DFT results

Formula  System  Method  Remark  Result
hydrolysis of the Si–C bond of Si(OSiH3)3-CH3 (a low-k organosilicate cluster model) in aqueous solution  pure water, 3 explicit water molecules added, via the associative pathway  ωB97M-V/SMD//B3LYP-D4  this method missed its lab check; a structure keeps a stray imaginary mode  Gibbs energy of the intermediate relative to the separated reactants (adduct, 25 °C) 102.6 kJ/mol
scission of the B–O bond in the borosilicate glass model cluster BF2-OSi(OH)3 by aqueous HF2⁻  3 additional explicit water molecules, 1 M etchant, associative mechanism  r2SCAN-D4/SMD//B3LYP-D4  this method missed its lab check  Gibbs energy of the intermediate relative to the separated reactants (adduct, 25 °C) -78.5 kJ/mol; Gibbs energy of the product complex relative to the separated reactants (25 °C) -86.4 kJ/mol
wet-etch step in which HCl in water breaks the Si-O bond of the SiO2 cluster model Si(OH)3-OSiH3  associative route in 1 M pre-associated etchant with 3 extra explicit solvent waters  DLPNO-CCSD(T)/CBS//B3LYP-D4 plus ωB97M-V/SMD solvation  this method missed its lab check; a structure keeps a stray imaginary mode  Gibbs energy of the intermediate relative to the separated reactants (adduct, 25 °C) 79.9 kJ/mol
H3O⁺-mediated Si–O bond hydrolysis in Si(CH3)2F–OSiH3 (low-k SiCOH cluster model) in aqueous solution  3 additional explicit water molecules, 1 M etchant, associative mechanism  r2SCAN-D4/SMD//B3LYP-D4  this method missed its lab check; a structure keeps a stray imaginary mode; probably too high, as the hydronium must stay beside the bond  Gibbs energy of the intermediate relative to the separated reactants (adduct, 25 °C) 83.8 kJ/mol; Gibbs energy of the second transition state relative to the separated reactants (Si-O breaks, 25 °C) 83.9 kJ/mol
aqueous reaction of water with the SiGe model cluster Ge(SiH3)2F-SiH3 that breaks the Ge–Si bond  pure water, 3 explicit water molecules added, via the associative pathway  PBE0-D3(BJ)/SMD//B3LYP-D4  this method missed its lab check; a structure keeps a stray imaginary mode  Gibbs energy of the intermediate relative to the separated reactants (adduct, 25 °C) 20.0 kJ/mol
the aqueous cleavage of the Si-Si bond of SiH-Si at a corner of a ten-atom cage cut from silicon and capped with H, as on a (111) face (a cluster model of silicon) by HF  3 further explicit waters, etchant at 1 mol/L, associative path  LC-ωPBE-D3(BJ)/SMD//B3LYP-D4  this method missed its lab check; a structure keeps a stray imaginary mode  Gibbs energy of the intermediate relative to the separated reactants (adduct, 25 °C) 89.1 kJ/mol
cleavage of the Si–Br bond in the Si(SiH3)3–Br cluster model of halogen-etched silicon by HF2⁻ in aqueous solution  3 additional explicit water molecules, 1 M etchant, associative mechanism  r2SCAN-D4/SMD//B3LYP-D4  this method missed its lab check  Gibbs energy of the intermediate relative to the separated reactants (adduct, 25 °C) -15.1 kJ/mol; Gibbs energy of the product complex relative to the separated reactants (25 °C) -28.1 kJ/mol
Si–C acid hydrolysis by H3O⁺(aq) in SiC or SiCO modeled as a Si(OH)F2-CH2SiH3 cluster  3 additional explicit water molecules, 1 M etchant, associative mechanism  LC-ωPBE-D3(BJ)/SMD//B3LYP-D4  this method missed its lab check; a structure keeps a stray imaginary mode; probably too high, as the hydronium must stay beside the bond  Gibbs energy of the intermediate relative to the separated reactants (adduct, 25 °C) 59.1 kJ/mol